First-principles data

formula; case; functional; remark; result
bond-breaking step that turns adsorbed Ti(NH)I4 into adsorbed Ti(NH)I3 plus iodine adatom on N/Ti-terminated TiN(100); -; r²SCAN+rVV10//rev-vdW-DF2; this method puts whole depositions too far uphill; ΔE_r (each adsorbed species calculated separately) -1.24 eV
otherwise bare Si(001)-(2×1); "reaction SiH2Cl* → SiHCl* + H* (decomposition of an adsorbed fragment; the group's H moves to a surface Si atom that is three or more bonds from its site, and its Si atom bonds to a surface Si atom that is two bonds from its site) at the two atoms of one dimer (Si-SiH2Cl and Ge-Cl), 2.36 nm² surface cell"; rev-vdW-DF2//r²SCAN+rVV10; "not checked against measurements; a bare dimer is flat rather than buckled in some state"; "energy of the products relative to the reactants -0.31 eV; reaction energy into the product at the optimal site identified -0.73 eV"
elementary step CH3C(O)2CHC(CH2)O* + * → CH3C(O)2CHC(CH)O* + H* on Ru(10-15); -; r²SCAN+rVV10//rev-vdW-DF2; not checked against measurements; ΔE_r (each adsorbed species calculated separately) 0.45 eV
the reaction Ti(CH3CH(CH3)O)2* + H* → Ti(CH3CH(CH3)O)* + CH3CH(CH3)OH* on Si-terminated C49-TiSi2(021) (axes a < c < b); -; optB88-vdW//rev-vdW-DF2; "this method puts whole depositions too far uphill; the surface itself rearranges"; ΔE_r (each adsorbed species calculated separately) 1.36 eV
amorphous SiO2 with 4.1 OH per nm²; "reaction O-[C3H9Si]* + Si2Cl6 → O-Si(SiCl3)Cl2* + [C3H9Si]Cl at a full inhibitor layer of (dimethylamino)trimethylsilane (bound by SiMe3(NMe2) + H* → SiC3H9* + C2H7N; 2.8 per nm²), less one molecule per cell,, 1.45 nm² cell"; optB88-vdW//r²SCAN+rVV10; "not checked against measurements; one patch of a glass that a learned potential made; the slab has a lower form"; "energy change of reaction from isolated reactants to adsorbed products 0.07 eV; reaction energy from the separated reactants to the separated products 0.21 eV"
reaction Cu(dmap)* → Cu* + dmap* on Cu(111); dmap: 1-dimethylamino-2-propoxide; optB88-vdW//rev-vdW-DF2; this method puts whole depositions too far uphill; ΔE_r (each adsorbed species calculated separately) 0.26 eV
amorphous Si3N4 with 4.3 NH2 and 4.3 NH per nm²; "reaction [C2H3O2]* + Hf(NMe2)4 → NMe2* + [C2H3O2]Hf(NMe2)3 (Hf(NMe2)4 = tetrakis(dimethylamido)hafnium) at a full inhibitor layer of acetic acid (bound by AcOH + NH2* → C2H3O2* + NH3; 4.3 per nm²), less one molecule per cell,, 1.16 nm² cell"; rev-vdW-DF2//r²SCAN+rVV10; "not checked against measurements; its edge-sharing tetrahedra may be unusually reactive; one patch of a glass that a learned potential made; the separated products may be too high; the slab has a lower form"; reaction energy from the separated reactants to the separated products -0.88 eV
elementary step BHCl* + * → BCl* + H* on W(110); -; optB88-vdW//rev-vdW-DF2; not checked against measurements; ΔE_r (each adsorbed species calculated separately) -0.22 eV
cyclo[CCH(O)CH2CH2CCHCH2CH]_ads → cyclo[CCH(O)CH2CH2CCHCHCH]_ads + H_ads at the rhodium (211) surface; -; r²SCAN+rVV10//rev-vdW-DF2; "not checked against measurements; the slab's lower magnetic state isn't used"; ΔE_r (each adsorbed species calculated separately) -0.74 eV
Mo(OH)Cl4* dissociation into MoCl4* and OH* on Mo(111); -; RPBE//rev-vdW-DF2; this method puts whole depositions too far uphill; ΔE_r (each adsorbed species calculated separately) -0.06 eV
dissociation of adsorbed AlCl2 into AlCl* and Cl* on Al-terminated Al3Ti(110); -; optB88-vdW//rev-vdW-DF2; this method puts whole depositions too far uphill; ΔE_r (each adsorbed species calculated separately) 0.34 eV
clean Si(111)-2×2 with adatoms; "reaction NH3(g) → NH2* + H* (dissociative adsorption; NH2 goes to the Si adatom and H to the Si rest atom) at an adatom and the nearest rest atom (bare Si and bare Si), 1.54 nm² supercell"; r²SCAN+rVV10; not checked against measurements; reaction energy relative to the separated reactants -2.12 eV
reaction Rh(acac)3* → Rh(acac)2* + acac* on Si-terminated MnP-type RhSi(011) (axes b < a < c); acac: acetylacetonate; r²SCAN+rVV10//rev-vdW-DF2; this method puts whole depositions too far uphill; ΔE_r (each adsorbed species calculated separately) -3.37 eV
elementary step IrO(CH2CHCH2)* + * → Ir(CH2CHCH2)* + O* on Ir(111); -; optB88-vdW//rev-vdW-DF2; this method puts whole depositions too far uphill; ΔE_r (each adsorbed species calculated separately) -0.18 eV
hydrogenated amorphous SiCN with 39 atomic percent hydrogen (simulated as Si36N22C28H54); reaction Si-CH3 + H2 → Si-H + CH4 of one molecule with one Si-CH3 bond, for one representative 1.87 Å Si–C bond, attacked Si coordinated by 2 N and 2 C, leaving C by 3 H and 1 Si, at 107°, 111° and 115° to the breaking bond; r²SCAN+rVV10; "this method missed its lab check on reaction energies; the glass is a bond-switching model"; energy change on reaction (starting from the free gas and the empty glass, by-product lost to the gas phase, negative if energetically favoured) -0.19 eV
amorphous HfO2 with 6.7 OH per nm²; "reaction O-H* + Hf(OtBu)4 → O-Hf(OtBu)3* + tBuOH (Hf(OtBu)4 = tetrakis(tert-butoxo)hafnium) at a full inhibitor layer of butanethiol (bound by BuSH + OH* → C4H9S* + H2O; 3.3 per nm²), less one molecule per cell,, 1.19 nm² cell"; HSE06-D3(BJ)//r²SCAN+rVV10; "not checked against measurements; one patch of a glass that a learned potential made; the separated products may be too high"; reaction energy from the separated reactants to the separated products -0.81 eV
elementary step Mo(NH3)Cl2* → Mo(NH2)Cl2* + H* on β-Mo2N(001) (Mo/N termination); -; r²SCAN+rVV10//rev-vdW-DF2; this method puts whole depositions too far uphill; ΔE_r (each adsorbed species calculated separately) -0.38 eV
the reaction Ti(CH3C(CH2)CH3)(CH3)Cl2* → Ti(CH3)Cl2* + CH3C(CH2)CH3* on Al-terminated γ-TiAl(110); -; optB88-vdW//rev-vdW-DF2; this method puts whole depositions too far uphill; ΔE_r (each adsorbed species calculated separately) 0.00 eV
CHOH* dissociation into CH* and OH* on Pt(111); -; optB88-vdW//rev-vdW-DF2; not checked against measurements; ΔE_r (each adsorbed species calculated separately) 0.27 eV
reaction NH* → H* + N* on Mo/Si-terminated tetragonal MoSi2(110); -; r²SCAN+rVV10//rev-vdW-DF2; not checked against measurements; ΔE_r (each adsorbed species calculated separately) 0.12 eV
2×1-reconstructed clean Ge(001); reaction Sb (adatom) + Ge (top layer) → Sb (top layer) + Ge (adatom) (an adatom's exchange into the top layer), 2.56 nm² surface cell; r²SCAN+rVV10; not checked against measurements; energy of the products relative to the reactants -0.26 eV
the reaction SiH2Cl2* → SiHCl2* + H* on Si-terminated TaSi2(10-12); -; RPBE//rev-vdW-DF2; not checked against measurements; ΔE_r (each adsorbed species calculated separately) -0.33 eV
reaction Hf(N(CH3)2)2(NH)* + H* → Hf(N(CH3)2)(NH)* + HN(CH3)2* on Hf/N-terminated HfN(100); -; rev-vdW-DF2; "this method puts whole depositions too far uphill; the program warned about an electronic state"; ΔE_r (each adsorbed species calculated separately) 0.95 eV
reaction Al(Me-amd)* → Al* + Me-amd* on Al/Ni-terminated NiAl(110); Me-amd: N,N'-dimethylacetamidinate; rev-vdW-DF2; this method puts whole depositions too far uphill; ΔE_r (each adsorbed species calculated separately) 1.05 eV
the reaction SiF2I* → SiFI* + F* on Si-terminated NbSi2(10-12); -; optB88-vdW//rev-vdW-DF2; not checked against measurements; ΔE_r (each adsorbed species calculated separately) 0.38 eV
dissociation of adsorbed HCHO into HCO* and H* on Si-terminated Mo3Si(110); -; rev-vdW-DF2; not checked against measurements; ΔE_r (each adsorbed species calculated separately) 0.37 eV
F-terminated m-ZrO2(-111) (18.0 F nm⁻²); ligand transfer F* + AlCl(CH3)2 → Cl* + AlF(CH3)2, which hands Cl to a top Zr atom (originally bonded to 5 F and 3 O), 1.33 nm² surface cell; r²SCAN+rVV10; "not checked against measurements; other bonds change too; the product has a lower form; the starting site has a lower form; the surface is metastable, as it has a lower form"; "reaction energy from the separated reactants to the separated products 0.98 eV; energy of the desorbed gaseous product relative to its adsorbed state 2.40 eV"